Compound, Symmetry, Case, Theory, Remark, Result
AlCo2GeMn2Ti2, "P-4m2, #115", -, PBEsol+DMFT, -, maximum PM-phase persistent d-shell moment 0.625 μ_B; largest instantaneous d-shell magnetic moment 1.882 μ_B; quasi-particle mass in units of the bare band mass 1.489
BCFeHf, "P4/nmm, #129", biaxially strained by +3% in the (001) plane, PBEsol+DMFT, not the ground state, maximum PM-phase persistent d-shell moment 0.847 μ_B; largest instantaneous d-shell magnetic moment 1.903 μ_B; quasi-particle mass in units of the bare band mass 2.094
LaMn2, Fd-3m, on the lattice of LaAl2, PBEsol+DMFT, -, maximum PM-phase persistent d-shell moment 3.665 μ_B; largest instantaneous d-shell magnetic moment 3.787 μ_B
CuFePdPt, "I-4m2, #119", -, PBEsol+DMFT, -, maximum PM-phase persistent d-shell moment 2.836 μ_B; largest instantaneous d-shell magnetic moment 2.976 μ_B